We ran HSE06 with spin-orbit coupling on MgCd2Te3 (Cc) and found that its excess of the least direct gap over the band gap by HSE06 with spin-orbit coupling is 0.00 eV and its narrowing of HSE06's band gap by spin-orbit coupling is 0.29 eV.

When HgZn3TeSe3 (R3m) is calculated with HSE06 with spin-orbit coupling, the excess of the least direct gap over the band gap by HSE06 with spin-orbit coupling is 0.00 eV and the narrowing of HSE06's band gap by spin-orbit coupling is 0.16 eV.

When Bi2MgTe4 (C2/m) is calculated with HSE06 with spin-orbit coupling, the excess of the least direct gap over the band gap by HSE06 with spin-orbit coupling is 0.08 eV and the narrowing of HSE06's band gap by spin-orbit coupling is 0.65 eV.

When PbSiC2 (Pna21) is calculated with HSE06 with spin-orbit coupling, the excess of the least direct gap over the band gap by HSE06 with spin-orbit coupling is 0.00 eV and the narrowing of HSE06's band gap by spin-orbit coupling is -0.01 eV.

We ran HSE06 with spin-orbit coupling on NaBiS2 (Fd-3m) and found that its excess of the least direct gap over the band gap by HSE06 with spin-orbit coupling is 0.33 eV and its narrowing of HSE06's band gap by spin-orbit coupling is 0.76 eV.

When LiBiSe2 (R-3m) is calculated with HSE06 with spin-orbit coupling, the excess of the least direct gap over the band gap by HSE06 with spin-orbit coupling is 0.00 eV and the narrowing of HSE06's band gap by spin-orbit coupling is 0.78 eV.

We ran HSE06 with spin-orbit coupling on orthorhombic PdS2 (Pbca) and found that its excess of the least direct gap over the band gap by HSE06 with spin-orbit coupling is 0.87 eV and its narrowing of HSE06's band gap by spin-orbit coupling is 0.00 eV.

When Cd3Se2S (Immm) is calculated with HSE06 with spin-orbit coupling, the excess of the least direct gap over the band gap by HSE06 with spin-orbit coupling is 0.00 eV and the narrowing of HSE06's band gap by spin-orbit coupling is 0.01 eV.